{"compound": "β-TaON", "space_group": "No. 14", "method": "derived from HSE06, and from the study of self-trapping (r²SCAN, with the carrier's self-interaction removed), with any spin-orbit correction", "calculated band gap, with any spin-orbit shift, less the depth of the self-trapped hole's level [eV]": 2.42}
{"compound": "orthorhombic CuC6O2NH4", "space_group": "No. 43", "method": "derived from HSE06, and from the study of self-trapping (r²SCAN+rVV10, with the carrier's self-interaction removed), with any spin-orbit correction", "calculated band gap, with any spin-orbit shift, less the depth of the self-trapped hole's level [eV]": 0.97}
{"compound": "cubic Al5La3O12", "space_group": "No. 230", "method": "derived from HSE06+D3, and from the study of self-trapping (r²SCAN, with the carrier's self-interaction removed), with any spin-orbit correction", "calculated band gap, with any spin-orbit shift, less the depth of the self-trapped hole's level [eV]": 3.38}
{"compound": "olivine-type Ca2SiS4", "method": "derived from HSE06, and from the study of self-trapping (r²SCAN, with the carrier's self-interaction removed), with any spin-orbit correction", "calculated band gap, with any spin-orbit shift, less the depth of the self-trapped hole's level [eV]": 3.36}
{"compound": "inverse spinel SnZn2O4", "space_group": "No. 74", "method": "derived from HSE06, and from the study of self-trapping (r²SCAN, with the carrier's self-interaction removed), with any spin-orbit correction", "calculated band gap, with any spin-orbit shift, less the depth of the self-trapped hole's level [eV]": 1.87}
{"compound": "ErTiO3Br", "space_group": "C2/m", "method": "derived from HSE06, and from the study of self-trapping (r²SCAN, with the carrier's self-interaction removed), with any spin-orbit correction", "remark": "4f levels left out", "calculated band gap, with any spin-orbit shift, less the depth of the self-trapped hole's level [eV]": 2.45}
{"compound": "tetragonal CaLi2GeO4", "space_group": "No. 121", "method": "derived from HSE06, and from the study of self-trapping (r²SCAN, with the carrier's self-interaction removed), with any spin-orbit correction", "calculated band gap, with any spin-orbit shift, less the depth of the self-trapped hole's level [eV]": 4.11}
{"compound": "monoclinic Cd(C4H3O2N2)Cl·H2O", "space_group": "No. 14", "method": "derived from HSE06, and from the study of self-trapping (r²SCAN+rVV10, with the carrier's self-interaction removed), with any spin-orbit correction", "calculated band gap, with any spin-orbit shift, less the depth of the self-trapped hole's level [eV]": 4.15}
{"compound": "monoclinic KRbCO3", "space_group": "No. 15", "method": "derived from HSE06, and from the study of self-trapping (r²SCAN, with the carrier's self-interaction removed), with any spin-orbit correction", "calculated band gap, with any spin-orbit shift, less the depth of the self-trapped hole's level [eV]": 3.60}
{"compound": "monoclinic BiAlB2O6", "space_group": "No. 5", "method": "derived from HSE06, and from the study of self-trapping (r²SCAN+rVV10, with the carrier's self-interaction removed), with any spin-orbit correction", "calculated band gap, with any spin-orbit shift, less the depth of the self-trapped hole's level [eV]": 2.75}
{"compound": "orthorhombic Na3PO4", "space_group": "No. 31", "method": "derived from HSE06, and from the study of self-trapping (r²SCAN, with the carrier's self-interaction removed), with any spin-orbit correction", "calculated band gap, with any spin-orbit shift, less the depth of the self-trapped hole's level [eV]": 3.43}
{"compound": "Mg2GaPN4", "space_group": "Pmn21", "method": "derived from HSE06, and from the study of self-trapping (r²SCAN, with the carrier's self-interaction removed), with any spin-orbit correction", "calculated band gap, with any spin-orbit shift, less the depth of the self-trapped hole's level [eV]": 3.30}
{"compound": "Mg3Se2S", "space_group": "Cmc21", "method": "derived from HSE06, and from the study of self-trapping (r²SCAN, with the carrier's self-interaction removed), with any spin-orbit correction", "calculated band gap, with any spin-orbit shift, less the depth of the self-trapped hole's level [eV]": 2.08}
{"compound": "beta-Li3PO4", "space_group": "Pmn21", "method": "derived from HSE06, and from the study of self-trapping (r²SCAN, with the carrier's self-interaction removed), with any spin-orbit correction", "calculated band gap, with any spin-orbit shift, less the depth of the self-trapped hole's level [eV]": 5.40}
{"compound": "rhombohedral Na2GeTeO6", "space_group": "No. 146", "method": "derived from HSE06, and from the study of self-trapping (r²SCAN, with the carrier's self-interaction removed), with any spin-orbit correction", "calculated band gap, with any spin-orbit shift, less the depth of the self-trapped hole's level [eV]": 2.20}
{"compound": "orthorhombic WBi2O6", "space_group": "No. 41", "method": "derived from HSE06, and from the study of self-trapping (r²SCAN, with the carrier's self-interaction removed), with any spin-orbit correction", "calculated band gap, with any spin-orbit shift, less the depth of the self-trapped hole's level [eV]": 2.43}